1. tetragonal GaAl2As3 in I-4m2, -1% isotropic strain within the (001) plane: HSE06@PBE theoretical energy band gap 1.9 eV
2. hexagonal ordered Si0.5Ge0.5 in P-6m2: PET-MAD-S 1.6 (machine-learned potential) volume 21 Å³/atom
3. Ba2SmCu3O7 in Pmmm, -1% biaxial strain in the (001) plane: PBEsol density of states N(E) averaged over approximately EF ± 0.4 eV 0.637 states/eV per atom, spin polarization P close to the Fermi level 55.84 %, maximum site-projected spin moment 4.883 μ_B, energy relative to the unstrained structure 2.499 meV/atom, ⟨σ∥⟩ (tension positive) -3.215 GPa
4. Ge2Sc2Te5 in Cm: PET-OMat-S (machine-learned potential) lowest ω_opt(Γ) (< 0 if imaginary) -37.84 cm-1
5. SnSSe, nanosheet: LDA (remark: doubtful: the gap is so narrow that the bands may be crossed or inverted) theoretical energy band gap 0.0 eV
6. cubic manganese telluride in Fm-3m: r²SCAN (remark: not the ground state) density of states N(E) averaged over approximately EF ± 0.2 eV 0.194 states/eV per atom, mean carrier speed at the Fermi energy 4.673 10⁵ m/s, spin polarization P close to the Fermi level 53.95 %, maximum site-projected spin moment 4.484 μ_B; vs expt.: MnTe (NiAs type, P63/mmc): ordered moment = 5 μB (for Mn)
7. germanium selenide, nanosheet: revPBE ionization potential (IP) 4.4 eV
8. MoSiC2 in P3m1, +3% uniaxial strain along [0001]: LDA (remark: without LO-TO splitting) highest phonon wavenumber at q = 0 (without LO–TO splitting) 794 cm-1
9. rhombohedral ScIn2AlO6 in R3: PBE electron band mass 0.31 m_e
10. trigonal Zn4S2SeTe in P3m1, uniaxial strain ∥ [0001]: +4.5%: PBEsol mean ε_trans -1.037 %
11. rhombohedral YSc2InN4 in R3m: r²SCAN electron band mass 0.43 m_e
12. trigonal In6As5N in P31m, -1.2% isotropic strain within the (0001) plane: PET-OMat-S+D3(BJ) (machine-learned potential) energy relative to the unstrained structure 2.924 meV/atom, ⟨σ∥⟩ (tension positive) -1.528 GPa